Computed values

According to HSE06 on r²SCAN geometries, an O atom (bonded to 4 In at 2.21 to 2.40 Å) in amorphous In-Zn oxide (In:Zn = 2:1) (defect-free, quenched sample 6) (remark: such values missed their lab check; a learned potential made the glass) has a nuclear quadrupole coupling constant C_Q of ¹⁷O of 2.57 MHz.

At the HSE06 on r²SCAN geometries level, an O atom (bonded to 3 In and 1 Ga at 1.96 to 2.25 Å) in amorphous In-Ga mixed oxide with a molar In-to-Ga ratio of 2:1 (quenched sample no. 5, free of defects) (remark: such values missed their lab check; a learned potential made the glass) shows a nuclear quadrupole coupling constant C_Q of ¹⁷O of -2.22 MHz.

According to r2SCAN, an O atom (bonded to 1 Ga and 2 Zn; 2.66 Å from the defect) at an O vacancy holding one H (charge +1; as H on metal; the missing O was bonded to 2 Ga and 1 Zn; nearest metals Ga at 1.6 Å, Zn at 2.4 Å, Ga at 2.4 Å, Ga at 3.1 Å and Ga at 3.1 Å) in amorphous Ga-Zn oxide (Ga:Zn = 2:1) (remark: such values missed their lab check; a learned potential made the glass) has a nuclear quadrupole coupling constant C_Q of ¹⁷O of 4.29 MHz and a quadrupolar asymmetry parameter ηQ of 0.64.

At the HSE06 on r²SCAN geometries level, an O atom (bonded to 2 Ga and 1 Zn; 2.45 Å from the defect) at interstitial H (charge -1; as a hydroxyl; nearest metals Ga at 2.3 Å, Ga at 2.3 Å, Zn at 2.8 Å, Zn at 3.0 Å and In at 3.0 Å) in amorphous In-Ga-Zn oxide (In:Ga:Zn = 1:2:1) (remark: such values missed their lab check; a learned potential made the glass; metals trap two of the electrons, and in HSE06 such forms are almost never as stable as charge +1; includes a lasting rearrangement of the glass) shows a nuclear quadrupole coupling constant C_Q of ¹⁷O of 4.62 MHz.

According to r2SCAN, an O atom (bonded to 1 In, 1 Ga and 2 Zn; 3.62 Å from the defect) at interstitial H (charge +1; as a hydroxyl; nearest metals Ga at 2.4 Å, Ga at 2.5 Å, Zn at 2.6 Å, Zn at 2.7 Å and Ga at 2.9 Å) in non-crystalline In–Ga–Zn oxide with [In]:[Ga]:[Zn] = 1:3:6 (remark: such values missed their lab check; a learned potential made the glass) has a nuclear quadrupole coupling constant C_Q of ¹⁷O of 2.89 MHz and a quadrupolar asymmetry parameter ηQ of 0.32.

At the r2SCAN level, an O atom (of a hydroxyl; neighbours Zn at 2.08 Å (which has 3 O), In at 2.15 Å (6 O), In at 2.43 Å (6 O); H at 0.968 Å; 0.97 Å from the defect) at interstitial H (charge -1; as a hydroxyl; nearest metals Zn at 2.5 Å, In at 2.6 Å, In at 2.7 Å, In at 2.7 Å and In at 2.7 Å) in non-crystalline InGaZnO4 formed by cooling at 3 kelvin per picosecond (remark: such values missed their lab check; a learned potential made the glass; metals trap two of the electrons, and in HSE06 such forms are almost never as stable as charge +1; includes a lasting rearrangement of the glass) shows a nuclear quadrupole coupling constant C_Q of ¹⁷O of -6.00 MHz and a quadrupolar asymmetry parameter ηQ of 0.24.

At the LAK on r²SCAN geometries level, an O atom (bonded to 2 Ga; to 3 Ga without the defect; 3.04 Å from the defect) at interstitial H (charge +1; as a hydroxyl; nearest metals Ga at 2.3 Å, Ga at 2.5 Å, Ga at 2.5 Å, Ga at 2.7 Å and Ga at 3.2 Å) in amorphous In-Ga mixed oxide with a molar In-to-Ga ratio of 1:5 (remark: such values missed their lab check; a learned potential made the glass) shows a nuclear quadrupole coupling constant C_Q of ¹⁷O of -5.23 MHz.

At the r2SCAN level, an O atom (neighbours Ga at 1.87 Å (which has 5 O), Ga at 1.95 Å (6 O), Ga at 1.98 Å (5 O), Ga at 2.34 Å (4 O); 3.74 Å from the defect) at an O vacancy (charge 0; the missing O was bonded to 3 Ga; nearest metals Ga at 1.5 Å, Ga at 1.6 Å, Ga at 2.2 Å, Ga at 3.1 Å and Zn at 3.5 Å) in amorphous Ga-Zn oxide (Ga:Zn = 5:1) (remark: such values missed their lab check; a learned potential made the glass) shows a nuclear quadrupole coupling constant C_Q of ¹⁷O of -1.47 MHz and a quadrupolar asymmetry parameter ηQ of 0.72.

According to r2SCAN, an O atom (bonded to 3 In; 3.73 Å from the defect) at an O vacancy (charge +2; the missing O was bonded to 3 In and 1 Ga; nearest metals Ga at 2.0 Å, In at 2.3 Å, In at 2.4 Å, In at 2.9 Å and In at 3.5 Å) in non-crystalline In–Ga–Zn oxide with [In]:[Ga]:[Zn] = 10:1:1 (remark: such values missed their lab check; a learned potential made the glass; includes a lasting rearrangement of the glass) has a nuclear quadrupole coupling constant C_Q of ¹⁷O of 5.24 MHz and a quadrupolar asymmetry parameter ηQ of 0.20.

According to HSE06 on r²SCAN geometries, an O atom (bonded to 4 In; 3.41 Å from the defect) at an O vacancy (charge 0; the missing O was bonded to 4 In; nearest metals In at 1.6 Å, In at 1.9 Å, In at 2.0 Å, In at 2.7 Å and In at 3.6 Å) in non-crystalline In–Ga–Zn oxide with [In]:[Ga]:[Zn] = 4:1:1 (remark: such values missed their lab check; a learned potential made the glass) has a nuclear quadrupole coupling constant C_Q of ¹⁷O of 3.75 MHz.

According to HSE06 on r²SCAN geometries, an O atom (bonded to 2 Ga and 1 Zn; to 1 In, 2 Ga and 1 Zn without the defect; 3.04 Å from the defect) at interstitial H (charge +1; as a hydroxyl; nearest metals Zn at 2.2 Å, Zn at 2.4 Å, In at 2.6 Å, Zn at 2.6 Å and Ga at 2.9 Å) in non-crystalline In–Ga–Zn oxide with [In]:[Ga]:[Zn] = 1:3:2 (remark: such values missed their lab check; a learned potential made the glass) has a nuclear quadrupole coupling constant C_Q of ¹⁷O of 3.94 MHz.

According to HSE06 on r²SCAN geometries, an O atom (bonded to 2 Ga and 1 Zn at 1.85 to 1.99 Å) in amorphous In-Ga-Zn oxide (In:Ga:Zn = 1:4:1) (defect-free, quenched sample 3) (remark: such values missed their lab check; a learned potential made the glass) has a nuclear quadrupole coupling constant C_Q of ¹⁷O of 5.81 MHz.

According to HSE06 on r²SCAN geometries, an O atom (bonded to 4 In at 2.09 to 2.41 Å) in amorphous In2O3 (defect-free, quenched sample 5) (remark: such values missed their lab check; a learned potential made the glass) has a nuclear quadrupole coupling constant C_Q of ¹⁷O of -3.24 MHz.

At the r2SCAN level, an O atom (neighbours In at 2.11 Å (which has 5 O), In at 2.23 Å (5 O), In at 2.25 Å (6 O), In at 2.30 Å (6 O); 3.38 Å from the defect) at an O vacancy holding one H (charge +1; as H on metal; the missing O was bonded to 4 In; nearest metals In at 2.2 Å, In at 2.3 Å, In at 2.3 Å, In at 2.4 Å and In at 3.6 Å) in amorphous In-Ga oxide (In:Ga = 3:1) (remark: such values missed their lab check; a learned potential made the glass) shows a nuclear quadrupole coupling constant C_Q of ¹⁷O of -2.11 MHz and a quadrupolar asymmetry parameter ηQ of 0.57.

According to LAK on r²SCAN geometries, an O atom (bonded to 2 In and 1 Ga; 4.00 Å from the defect) at an O vacancy (charge +2; the missing O was bonded to 2 In and 1 Ga; nearest metals In at 1.6 Å, Ga at 2.6 Å, In at 2.6 Å, Ga at 3.1 Å and Ga at 3.6 Å) in amorphous In-Ga mixed oxide with a molar In-to-Ga ratio of 1:2 (remark: such values missed their lab check; a learned potential made the glass; includes a lasting rearrangement of the glass) has a nuclear quadrupole coupling constant C_Q of ¹⁷O of 3.86 MHz.

At the r2SCAN level, an O atom (bonded to 4 Zn at 1.89 to 2.21 Å) in amorphous In-Zn mixed oxide with a molar In-to-Zn ratio of 1:3 (quenched sample no. 6, free of defects) (remark: such values missed their lab check; a learned potential made the glass) shows a nuclear quadrupole coupling constant C_Q of ¹⁷O of 3.10 MHz and a quadrupolar asymmetry parameter ηQ of 0.54.